Simulation summary

At the r2SCAN meta-GGA level, Rb₃Li₂I₅ (010) [#71] (6.1 Å film) shows a calculated minimum direct band gap of 4.261 eV.
According to rVV10, a sheet of Bi2Sb2S3Te3 [P2/m] (2 layers) has an ionization potential (IP) of 5.32 eV.
At the DFT-LDA level, the (100) surface of Ta8Rh [I4/mmm] (9.7 Å film) (remark: doubtful: it includes the strain energy of another functional's geometry) shows a surface energy of 3.60 J/m2.
At the HSE06 hybrid DFT level, Zr₄Cu₄SiGe₃As₄ [#121] shows a calculated VBM–CBM gap of 0.00 eV.
At the DFT-LDA level, a 2D sheet of Ca₂HgBr₆ [#12] (3 layers) (remark: doubtful) shows a directional harmonic mean hole mass ⟨1/mh*⟩⁻¹ of 0.816 m_0.
According to r2SCAN meta-GGA, Ga₄AlAsSb₄ (010) [#8] (6.4 Å film) has a calculated VBM–CBM gap of 0.31 eV.
According to r2SCAN meta-GGA, Mg4WTe3O16 [C2] has a formation energy from the elements of -2.06 eV/atom.
At the GGA-PBEsol level, Rb₃KZnP₂ [#160] (remark: doubtful) shows a static dielectric constant of 8.8.
According to HISS, Ca₂Zn₃Ge (110) [#26] (3.8 Å film) has a calculated VBM–CBM gap of 0.00 eV.
At the rVV10 level, a sheet of WMo3ReS10 [Cm] (1 layer) shows a cleavage energy Ecl of 0.47 J/m2.
According to MEAM (force field), MnFe5Ni4 [P4mm] has a bulk elastic modulus of 173 GPa.
At the r2SCAN meta-GGA level, MoIr3 [P63/mmc] shows a density of states within about 0.4 eV of the Fermi energy of 0.610 states/eV per atom.